zirconium mononitride (ZrN) (space group Fm-3m, No. 225), solute Pd atoms, Δμ_i ≤ 0 and vacancy E_f ≥ 0 as the only bounds on the rich limits, no limits from other compounds / optB86b-vdW on r2SCAN geometries (remark: the same calculation in r2SCAN missed its lab check) / equilibrium activation energy of diffusion by N vacancies, from its most stable site (Zr-rich) 3.38 eV / equilibrium activation energy of diffusion by N vacancies, from its most stable site (N-rich) 10.14 eV